DFT results

HgZnTe₂ (P4̄m2, #115), substitutional Li impurity at the Hg site (Li_Hg), defect formation energy minimized over growth conditions by r²SCAN+rVV10 with HSE06 band edges -> formation energy with Fermi level at valence band top (charge +1) 1.14 eV, formation energy with Fermi level at valence band top (charge 0) 0.52 eV, formation energy with Fermi level at valence band top (charge -1) 0.54 eV
CdO (Fm-3m), interstitial O, in the growth that favours it most by r²SCAN with HSE06 band edges (remark: further charges may be stable) -> formation energy with Fermi level at valence band top (charge 0) 2.77 eV
α-SnSe, Se interstitial (Seᵢ), defect formation energy minimized over growth conditions by r²SCAN+rVV10 with HSE06 band edges (remark: further charges may be stable) -> formation energy with Fermi level at valence band top (charge +2) 2.17 eV, formation energy with Fermi level at valence band top (charge 0) 2.13 eV, formation energy with Fermi level at valence band top (charge -1) 3.13 eV, formation energy with Fermi level at valence band top (charge -2) 3.80 eV
PtSnTe (Pca2₁, #29), substitutional Br impurity at the Te site (Br_Te), defect formation energy minimized over growth conditions by r²SCAN with HSE06 band edges (remark: further charges may be stable) -> formation energy with Fermi level at valence band top (charge +1) 0.63 eV, formation energy with Fermi level at valence band top (charge 0) 0.79 eV
CH₁₀AlFN₂O₆P₂ (Cmcm, #63), H vacancy defect (Vac_H), 8f position, fractional coordinates 0, 0.52, 0.63, with the compound's decomposition products as reservoirs by r²SCAN+rVV10 with HSE06 band edges -> formation energy with Fermi level at valence band top (charge +1) 0.32 eV, formation energy with Fermi level at valence band top (charge 0) 1.57 eV, formation energy with Fermi level at valence band top (charge -1) 5.61 eV
kesterite AgCuZnSnSe₄, substitutional Al impurity at the Zn site (Al_Zn), defect formation energy minimized over growth conditions by r²SCAN+rVV10 with HSE06 band edges -> formation energy with Fermi level at valence band top (charge +1) -0.14 eV, formation energy with Fermi level at valence band top (charge 0) 0.63 eV
PtOF₂ (Pca2₁, #29), F interstitial (Fᵢ), in equilibrium with the host's decomposition products by r²SCAN+rVV10 with HSE06 band edges -> formation energy with Fermi level at valence band top (charge +1) 2.58 eV, formation energy with Fermi level at valence band top (charge 0) 3.13 eV, formation energy with Fermi level at valence band top (charge -1) 5.20 eV
Cu₂B₂SeS₃ (C2, #5), substitutional F impurity at the Se site (F_Se), defect formation energy minimized over growth conditions by r²SCAN with HSE06 band edges -> formation energy with Fermi level at valence band top (charge +1) 0.70 eV, formation energy with Fermi level at valence band top (charge 0) 2.23 eV, formation energy with Fermi level at valence band top (charge -1) 4.05 eV, formation energy with Fermi level at valence band top (charge -2) 6.44 eV, formation energy with Fermi level at valence band top (charge -3) 8.95 eV
spinel Sn₃N₄ (Fd3̄m, #227), H at an interstitial site (Hᵢ), defect formation energy minimized over growth conditions by r²SCAN with HSE06 band edges -> formation energy with Fermi level at valence band top (charge +1) -0.50 eV, formation energy with Fermi level at valence band top (charge 0) 1.13 eV
ZnAlAsS (R3m, #160), antisite Al on the Zn sublattice (Al_Zn), defect formation energy minimized over growth conditions by r²SCAN with HSE06 band edges -> formation energy with Fermi level at valence band top (charge +1) -0.81 eV, formation energy with Fermi level at valence band top (charge 0) 1.43 eV, formation energy with Fermi level at valence band top (charge -1) 4.01 eV
geikielite (MgTiO₃), substitutional Al impurity at the Ti site (Al_Ti), defect formation energy minimized over growth conditions by r²SCAN with HSE06 band edges -> formation energy with Fermi level at valence band top (charge +2) 0.79 eV, formation energy with Fermi level at valence band top (charge 0) 1.75 eV, formation energy with Fermi level at valence band top (charge -1) 3.26 eV
La2Zr2O7 (Fd-3m), interstitial Zr, in the growth that favours it most by r²SCAN with HSE06 band edges (remark: further charges may be stable) -> formation energy with Fermi level at valence band top (charge +4) -12.76 eV, formation energy with Fermi level at valence band top (charge +3) -8.91 eV, formation energy with Fermi level at valence band top (charge +2) -5.05 eV, formation energy with Fermi level at valence band top (charge +1) -0.44 eV, formation energy with Fermi level at valence band top (charge 0) 3.84 eV, formation energy with Fermi level at valence band top (charge -1) 8.24 eV
pyrochlore Y₂Ge₂O₇ (Fd3̄m, #227), substitutional Mg impurity at the Y site (Mg_Y), defect formation energy minimized over growth conditions by r²SCAN with HSE06 band edges (remark: further charges may be stable) -> formation energy with Fermi level at valence band top (charge +1) 2.03 eV, formation energy with Fermi level at valence band top (charge 0) 1.53 eV, formation energy with Fermi level at valence band top (charge -1) 2.72 eV
Ruddlesden-Popper SrLa₂Al₂O₇ (I4/mmm, #139), substitutional Tb impurity at the La site (Tb_La), defect formation energy minimized over growth conditions by r²SCAN with HSE06 band edges -> formation energy with Fermi level at valence band top (charge 0) 0.10 eV
Al₅As₃S₃ (Pmm2, #25), antisite S on the As sublattice (S_As), 1c site (0.5, 0, 0.26), most favorable growth conditions for this defect by r²SCAN with HSE06 band edges -> formation energy with Fermi level at valence band top (charge +1) -0.85 eV, formation energy with Fermi level at valence band top (charge 0) 1.38 eV, formation energy with Fermi level at valence band top (charge -1) 3.64 eV
AgHg₂BS₄ (Pmn2₁, #31), antisite Ag on the Hg sublattice (Ag_Hg), defect formation energy minimized over growth conditions by r²SCAN with HSE06 band edges -> formation energy with Fermi level at valence band top (charge +3) 0.83 eV, formation energy with Fermi level at valence band top (charge +2) 0.42 eV, formation energy with Fermi level at valence band top (charge +1) 0.23 eV, formation energy with Fermi level at valence band top (charge 0) 0.90 eV, formation energy with Fermi level at valence band top (charge -1) 0.97 eV